Simulation summary

rhombohedral CsTlZrBr$_6$ in No. 146 by LDA (VWN) (remark: doubtful: it includes the strain energy of another functional's geometry) -> formation energy referenced to the R$\bar{3}$ phases of Tl$_2$ZrBr$_6$ and Cs$_2$ZrBr$_6$ 8.826 meV per atom